Computed values

* amorphous oxide of Ga and Zn in the atomic ratio 2:1, Zn atom (with a share of the trapped electrons; neighbours O at 2.05, 2.05 and 2.09 Å; nearest metal Ga at 2.54 Å; 2.11 Å from the defect) at an O vacancy holding one H (charge -1; as H on metal; the missing O was bonded to 2 Ga and 2 Zn; nearest metals Ga at 1.8 Å, Zn at 2.1 Å, Zn at 2.1 Å, Ga at 2.4 Å and Ga at 3.3 Å): HSE06 on r2SCAN geometries (remark: such values missed their lab check; a learned potential made the glass; metals trap two of the electrons; includes a lasting rearrangement of the glass) ⁶⁷Zn quadrupolar coupling constant C_Q -13.5 MHz, quadrupolar asymmetry parameter ηQ 0.46
* amorphous oxide of Ga and Zn in the atomic ratio 1:5, Zn atom (bonded to 4 O; 3.39 Å from the defect) at interstitial H (charge -1; as H on metal; nearest metals Zn at 1.6 Å, Zn at 1.7 Å, Ga at 3.3 Å, Zn at 3.4 Å and Zn at 3.5 Å): LAK on r2SCAN geometries (remark: such values missed their lab check; a learned potential made the glass; usually not the lowest form at this charge; includes a lasting rearrangement of the glass) ⁶⁷Zn quadrupolar coupling constant C_Q 18.2 MHz